cubic PbHfO₃ by DFT-PBE -> Hill-averaged shear modulus GH 87.45 GPa, VRH Young's modulus 223.3 GPa, C11 321.5 GPa, C12 89.05 GPa, C44 72.20 GPa
HfSSe (P3m1) by optB88-vdW -> Hill-averaged shear modulus GH 26.29 GPa, VRH Young's modulus 64.65 GPa, C11 138.3 GPa, C12 27.69 GPa, C13 11.48 GPa
TiSiO₄ (F4̄3m, cubic) by MACE-MPA-0 (machine-learned potential) -> Hill-averaged shear modulus GH 26.73 GPa, VRH Young's modulus 73.94 GPa, C11 127.2 GPa, C12 94.16 GPa, C44 36.91 GPa, νH 0.383
SrCaNb₂O₆ (P4/mmm, tetragonal) by SevenNet-0 (machine-learned potential) -> Hill-averaged shear modulus GH 62.39 GPa, VRH Young's modulus 167.6 GPa, C11 331.6 GPa, C12 101.3 GPa, C13 101.3 GPa, C33 336.1 GPa
TaP (I4₁md, tetragonal), keeping the TaAs lattice by PET-MAD-S 1.6 (machine-learned potential) -> Hill-averaged shear modulus GH 91.92 GPa, VRH Young's modulus 231.0 GPa, C11 295.1 GPa, C12 118.5 GPa, C13 96.74 GPa, C33 226.9 GPa
InGaSb₂ (P3m1, trigonal) by PET-OMAD-S (machine-learned potential) -> Hill-averaged shear modulus GH 21.16 GPa, VRH Young's modulus 54.67 GPa, C11 71.48 GPa, C12 31.98 GPa, C13 24.28 GPa, C33 89.90 GPa
Ti₆C₅N (P3̄m1, trigonal) by SevenNet-0 (machine-learned potential) -> Hill-averaged shear modulus GH 152.7 GPa, VRH Young's modulus 386.6 GPa, C11 469.8 GPa, C12 169.8 GPa, C13 187.8 GPa, C33 446.0 GPa
Cu₂ScAlO₄ (P2/m, monoclinic) by SevenNet-0 (machine-learned potential) -> Hill-averaged shear modulus GH 52.58 GPa, VRH Young's modulus 139.9 GPa
SnSi7C8 (Pm) by PET-MAD-S 1.6 (machine-learned potential) -> Hill-averaged shear modulus GH 160.0 GPa, VRH Young's modulus 379.6 GPa, νH 0.186, Vickers hardness (empirical model) 24.16 GPa, polycrystalline longitudinal sound velocity 10.36 km/s, polycrystalline transverse sound velocity 6.432 km/s
WSn₂ (P6₂22, hexagonal) by DFT-PBEsol -> Hill-averaged shear modulus GH 74.99 GPa, VRH Young's modulus 192.2 GPa, C11 246.3 GPa, C12 78.50 GPa, C13 101.0 GPa, C33 272.7 GPa
HfNbAl₃C₄ (P6̄m2, hexagonal) by PET-OMat-S (machine-learned potential) -> Hill-averaged shear modulus GH 140.9 GPa, VRH Young's modulus 340.9 GPa, C11 394.1 GPa, C12 127.3 GPa, C13 101.3 GPa, C33 325.6 GPa
InGa₃Al₂N₆ (P3m1, trigonal) by PET-OMAD-S (machine-learned potential) -> Hill-averaged shear modulus GH 91.09 GPa, VRH Young's modulus 232.7 GPa, C11 304.4 GPa, C12 119.3 GPa, C13 92.06 GPa, C33 354.2 GPa
Sc₃TiN₄ (Pm3̄m, cubic) by SevenNet-0 (machine-learned potential) -> Hill-averaged shear modulus GH 100.4 GPa, VRH Young's modulus 259.2 GPa, C11 360.0 GPa, C12 130.7 GPa, C44 91.81 GPa
Cd₄Hg₂SSe₅ (P3m1, trigonal) by PBE+D3 (remark: doubtful) -> Hill-averaged shear modulus GH 10.89 GPa, VRH Young's modulus 30.39 GPa, C11 63.69 GPa, C12 45.14 GPa, C13 35.87 GPa, C33 76.22 GPa
Zr₃GeO₈ (P2/m, monoclinic) by rigid-ion Morse (force field) -> Hill-averaged shear modulus GH 119.5 GPa, VRH Young's modulus 312.0 GPa, νH 0.305, polycrystalline longitudinal sound velocity 8.807 km/s, polycrystalline transverse sound velocity 4.661 km/s, Debye temperature from elastic constants 678.8 K
marcasite RuP₂ by DFT-PBE -> Hill-averaged shear modulus GH 139.3 GPa, VRH Young's modulus 335.5 GPa, νH 0.204, polycrystalline longitudinal sound velocity 7.814 km/s, polycrystalline transverse sound velocity 4.763 km/s
LiMg₆InO₈ (P4/mmm, tetragonal) by PET-OMat-S+D3(BJ) (machine-learned potential) -> Hill-averaged shear modulus GH 103.8 GPa, VRH Young's modulus 254.3 GPa, C11 278.8 GPa, C12 94.07 GPa, C13 96.99 GPa, C33 257.0 GPa
LiPbH3 (Pm-3m) by PET-MAD-S 1.6 (machine-learned potential) -> Hill-averaged shear modulus GH 31.81 GPa, VRH Young's modulus 78.08 GPa, C11 94.66 GPa, C12 24.27 GPa, C44 29.73 GPa, νH 0.227
Zr₃Ge₃N₈ (Imm2, orthorhombic) by DFT-PBEsol -> Hill-averaged shear modulus GH 66.83 GPa, VRH Young's modulus 178.7 GPa, νH 0.337, polycrystalline longitudinal sound velocity 6.783 km/s, polycrystalline transverse sound velocity 3.365 km/s
MgCdZn₂O₄ (C2, monoclinic), C2-type ordering by MACE-MPA-0 (machine-learned potential) -> Hill-averaged shear modulus GH 26.91 GPa, VRH Young's modulus 73.92 GPa, highest Γ-point phonon frequency of the simulation cell 556.5 cm^-1, relative energy E_rel (reference: Amm2 ordering) -11.35 meV/atom, νH 0.373, polycrystalline longitudinal sound velocity 5.211 km/s
SnO2 (Fd-3m) by PET-MAD-S 1.6 (machine-learned potential) -> Hill-averaged shear modulus GH 15.24 GPa, VRH Young's modulus 43.35 GPa, C11 102.6 GPa, C12 88.80 GPa, C44 25.73 GPa; vs expt.: SnO2 (P42/mnm): Young's modulus 236 GPa (298 K); SnO2 (rutile, P42/mnm): shear modulus 101.67 GPa (298 K, Hill average from single-crystal constants, ultrasonic pulse)
RhCd₂ (P4/mmm, tetragonal) by MACE-MPA-0 (machine-learned potential) -> Hill-averaged shear modulus GH 34.36 GPa, VRH Young's modulus 88.49 GPa, C11 128.6 GPa, C12 12.28 GPa, C13 55.58 GPa, C33 134.4 GPa
zinc-blende CdS by DFT (LDA) -> Hill-averaged shear modulus GH 18.92 GPa, VRH Young's modulus 52.06 GPa, C11 84.24 GPa, C12 62.50 GPa, C44 27.43 GPa; vs expt.: CdS (P63mc): Young's modulus 45 GPa; CdS (hexagonal, P63mc): shear modulus 15 GPa (293 K, polycrystal average from single-crystal data)
LiCdBi (F4̄3m, cubic) by DFT (r2SCAN) -> Hill-averaged shear modulus GH 20.08 GPa, VRH Young's modulus 51.01 GPa, C11 56.46 GPa, C12 27.29 GPa, C44 24.88 GPa, νH 0.270